{"formula": "NbMnRh2", "sg": "P4/mmm", "xc": "r2SCAN", "G [GPa]": 77.3, "Young's modulus of elasticity [GPa]": 207, "Poisson's ratio σ": 0.34, "ρ [g/cc]": 9.93, "inverse volume compressibility [GPa]": 208, "universal anisotropy index A^U": 0.38}
{"formula": "C9H11Cu2N15", "sg": "P-1", "xc": "r²SCAN+rVV10", "G [GPa]": 7.8, "Young's modulus of elasticity [GPa]": 20.7, "Poisson's ratio σ": 0.33, "ρ [g/cc]": 1.98, "inverse volume compressibility [GPa]": 15.3, "universal anisotropy index A^U": 4.6}
{"formula": "SrNi5P2", "sg": "Immm, No. 71", "xc": "r2SCAN", "G [GPa]": 62.1, "Young's modulus of elasticity [GPa]": 159, "Poisson's ratio σ": 0.28, "ρ [g/cc]": 6.77, "inverse volume compressibility [GPa]": 121, "universal anisotropy index A^U": 0.81}
{"formula": "LaScTaIr2", "sg": "I-4m2", "xc": "r2SCAN", "G [GPa]": 35.9, "Young's modulus of elasticity [GPa]": 99.3, "Poisson's ratio σ": 0.38, "ρ [g/cc]": 11.6, "inverse volume compressibility [GPa]": 140, "universal anisotropy index A^U": 0.37}
{"formula": "Zr2Ni3CuAl2", "sg": "P3m1, No. 156", "xc": "r2SCAN", "G [GPa]": 75.2, "Young's modulus of elasticity [GPa]": 194, "Poisson's ratio σ": 0.29, "ρ [g/cc]": 6.73, "inverse volume compressibility [GPa]": 154, "universal anisotropy index A^U": 0.07}
{"formula": "Ti2BN", "sg": "Cmcm", "xc": "r2SCAN", "G [GPa]": 164, "Young's modulus of elasticity [GPa]": 400, "Poisson's ratio σ": 0.22, "ρ [g/cc]": 4.96, "inverse volume compressibility [GPa]": 240, "universal anisotropy index A^U": 0.15}
{"formula": "YNbC2", "sg": "R-3m, No. 166", "xc": "r2SCAN", "G [GPa]": 154, "Young's modulus of elasticity [GPa]": 372, "Poisson's ratio σ": 0.21, "ρ [g/cc]": 6.45, "inverse volume compressibility [GPa]": 211, "universal anisotropy index A^U": 0.06}
{"formula": "HgAs2O6", "sg": "P-31m", "xc": "r2SCAN", "G [GPa]": 44.8, "Young's modulus of elasticity [GPa]": 122, "Poisson's ratio σ": 0.36, "ρ [g/cc]": 7.16, "inverse volume compressibility [GPa]": 135, "universal anisotropy index A^U": 3.9}